First-principles data

Calculations on an O vacancy near the interface of amorphous Al2O3 on amorphous SiO2 (6.1 Å into the amorphous SiO2 from interface 1, total charge 0, reaction: among the atoms of Si-Si + HF, a step that breaks F-H and forms Si-H and Si-F) with HSE (remark: one path at one site in one model; a more direct path may be much lower; may include a change elsewhere in the stack; not checked against measurements) yield a transition-state energy relative to the isolated neutral site and gas-phase HF of -0.02 eV. Calculations on the N_C-C_Si associate in 4H-carborundum (#186) (4H polytype, charge 0, Cs symmetry, local vibrational mode: the 3rd highest of 3, mostly of atoms other than the defect's C and N, in a phonon gap) with PBEsol at r2SCAN's lattice (remark: its lab check passed, but had no case like this) yield a harmonic vibrational frequency of 692 cm⁻¹.